[DFT-PBEsol] lithium scandium oxide in P4₁2₁2, No. 92, on the lattice of LiAlO2: average nearest-neighbour interatomic distance = 1.813 Å, ⟨d⟩ from the Sc site to its 4 NNs = 1.923 Å
[DFT-r2SCAN] hafnium zirconium nitride HfZr₂N₃ in Immm, No. 71, +2% biaxial strain in the (100) plane, other dimensions held: average nearest-neighbour interatomic distance = 2.291 Å, min. N–1NN distance = 2.262 Å, maximum distance from N to its first-shell neighbors = 2.341 Å
[DFT-PBEsol] Zr-Fe compound ZrFe₂ in Fd-3m, No. 227, on the lattice of ZrV2: average nearest-neighbour interatomic distance = 2.716 Å, ⟨d⟩ from the Fe site to its 6 NNs = 2.568 Å
[r2SCAN+D3(BJ)] arsenous iodide in R-3, No. 148, -0.8% uniaxial strain along [1-100] (remark: doubtful): average nearest-neighbour interatomic distance = 2.673 Å, min. As–1NN distance = 2.672 Å, maximum distance from As to its first-shell neighbors = 3.199 Å
[DFT-PBE] Sn3SiGe4 in Cm, +1% biaxial strain in the (001) plane, other dimensions held: average nearest-neighbour interatomic distance = 2.560 Å, min. Sn–1NN distance = 2.624 Å, maximum distance from Sn to its first-shell neighbors = 2.826 Å
[DFT-PBE] TaAs in P-6m2, +3% biaxial strain in the (0001) plane, other dimensions held: average nearest-neighbour interatomic distance = 2.677 Å, min. Ta–1NN distance = 2.677 Å, maximum distance from Ta to its first-shell neighbors = 2.677 Å
[DFT-PBE] Ti-Co-Cu-Al compound TiCoCuAl in Pmmm, No. 47, on the lattice of TiCoPtAl: average nearest-neighbour interatomic distance = 2.623 Å, ⟨d⟩ from the Cu site to its 12 NNs = 2.728 Å
[DFT-PBEsol] manganese monotelluride in Fm-3m, No. 225, +1.5% biaxial strain in the (111) plane, other dimensions held (remark: not the ground state): average nearest-neighbour interatomic distance = 2.823 Å, min. Te–1NN distance = 2.823 Å, maximum distance from Te to its first-shell neighbors = 2.823 Å
[DFT-PBE] SrTiO3 in Amm2, on the lattice of BaTiO3: average nearest-neighbour interatomic distance = 2.032 Å, ⟨d⟩ from the Sr site to its 12 NNs = 2.895 Å
[PBE+D3(BJ)] Be₂PI in P3m1, No. 156, on the lattice of Be2AsI: average nearest-neighbour interatomic distance = 2.206 Å, ⟨d⟩ from the P site to its 4 NNs = 2.156 Å
[DFT-r2SCAN] GaAlAsBi in I2₁2₁2₁, No. 24, +2% biaxial strain in the (001) plane, other dimensions held: average nearest-neighbour interatomic distance = 2.575 Å, min. Al–1NN distance = 2.508 Å, maximum distance from Al to its first-shell neighbors = 2.765 Å
[DFT-PBE] Li-Ag compound LiAg₂ in Fd-3m, No. 227, +2% biaxial strain in the (001) plane, other dimensions held: average nearest-neighbour interatomic distance = 2.941 Å, min. Li–1NN distance = 3.248 Å, maximum distance from Li to its first-shell neighbors = 3.425 Å
[DFT-PBE] brownmillerite Sr2In2O5 in Ima2, -3% uniaxial strain along [001], other dimensions held: average nearest-neighbour interatomic distance = 2.168 Å, min. O–1NN distance = 2.037 Å, maximum distance from O to its first-shell neighbors = 2.128 Å
[DFT-PBE] SnSi7C8 in R3m, +2% uniaxial strain along [11-20], other dimensions held: average nearest-neighbour interatomic distance = 1.908 Å, min. Sn–1NN distance = 2.066 Å, maximum distance from Sn to its first-shell neighbors = 2.219 Å
[DFT-PBE] strontium aluminum hafnium oxide SrAl₂HfO₆ in R32, No. 155, on the lattice of BaAl2HfO6: average nearest-neighbour interatomic distance = 2.012 Å, ⟨d⟩ from the Sr site to its 12 NNs = 2.741 Å
[DFT-PBE] iron orthovanadate-II, on the lattice of FePO4: average nearest-neighbour interatomic distance = 1.743 Å, ⟨d⟩ from the V site to its 4 NNs = 1.717 Å